ZrAuIn2 [P4/mmm] by r²SCAN => states at Fermi level with spin-orbit coupling 0.39 per eV per atom
Sc2Zr3Zn3 [Immm] by r²SCAN => mean interband ε2 from 800 to 2500 nm 32
TlAs2O6 [P-31m] by r²SCAN => bulk over shear modulus 2.28, longitudinal sound speed 4.91 km/s, transverse sound speed 2.58 km/s, mean sound speed 2.89 km/s, Debye temperature 369 K, minimum lattice thermal conductivity 1.0 W/(m K)
AlNi6La2 [P-3m1] by r²SCAN (remark: metallic, and in good metals electrons carry most of the heat) => bulk over shear modulus 2.66, longitudinal sound speed 4.60 km/s, transverse sound speed 2.30 km/s, mean sound speed 2.58 km/s, Debye temperature 307 K, minimum lattice thermal conductivity 0.82 W/(m K)